DFT results

ScAuSi (11-20) in P-6m2 (6.3 Å film) was studied in DFT-r2SCAN, where its work function equals 4.41 eV.
A neutral vacant F site (next to 1 Ni) in a sheet of NiBi₂F₈ (33-atom cell) was studied in DFT-PBEsol (remark: doubtful), where its work function equals 5.36 eV.
A (110) thin film of V₂Ga (about 11 Å thick, with Ge for the outermost Ga) was studied in DFT (LDA) (remark: doubtful), where its work function equals 4.74 eV.
Ag₃CuAl₂ (110) in P4mm (4.3 Å film) was studied in DFT-HSE06, where its work function equals 4.20 eV.
Within DFT-PBEsol, YSc₄Pd₅ (101) in P4/mmm (13.0 Å film) is found to have a work function of 3.71 eV.
Within DFT-PBEsol, a (010) film of Sc5HfZn6 (about 14 Å thick ({110} on the underlying cubic axes), with Lu for the outermost Sc) is found to have a work function of 3.66 eV.
The (010) surface of La3Rh4Ga2 in C2/m (4.2 Å film) was studied in DFT-HSE06, where its work function equals 3.19 eV.
Within DFT-r2SCAN, a Se-for-S substitution (next to 2 Nb and 1 W) in a sheet of NbWSnS₆ (1 in 30) is found to have a work function of 5.90 eV.
The (110) surface of Sr3Au4Cu2 in C2/m (8.3 Å film) was studied in DFT-HSE06, where its work function equals 2.94 eV.
The (10-10) surface of PtPd2Te6 in R-3 (8.1 Å film) was studied in DFT-r2SCAN, where its work function equals 4.86 eV.
A (10-10) thin film of Zr₂CoGa₃ (about 9 Å thick (on the ordered crystal's own axes), with Sn for the outermost Ga) was studied in DFT-PBEsol, where its work function equals 3.82 eV.
Within DFT-PBEsol, Mn₄ZnGaC₂ (11-20) in P-6m2 (4.3 Å film) is found to have a work function of 4.34 eV.